Computed values

## chalcopyrite AgGaS2 (space group I-42d), N on S's site
HSE06 results
ZPL of the conduction-band-to-defect transition (initial charge state 0): 1.66 eV
d_FC (electron capture, initial charge state 0): 0.31 eV
mean phonon energy ħω for electron capture at q = 0: 37 meV
Huang–Rhys factor (lower bound) for electron capture in the 0 charge state: 8.3
classical CC-diagram barrier to nonradiative electron trapping by a defect of charge 0: 1.49 eV
free-to-bound emission peak (radiative electron capture, initial q = 0): 1.36 eV

## Al2BiSb (space group I-42d), O on Bi's site
r2SCAN+rVV10 with HSE06 band edges results
ZPL of the conduction-band-to-defect transition (initial charge state +1): 0.75 eV
d_FC (electron capture, initial charge state +1): 0.29 eV
mean phonon energy ħω for electron capture at q = +1: 17 meV
Huang–Rhys factor (lower bound) for electron capture in the +1 charge state: 17.2
classical CC-diagram barrier to nonradiative electron trapping by a defect of charge +1: 0.18 eV
free-to-bound emission peak (radiative electron capture, initial q = +1): 0.45 eV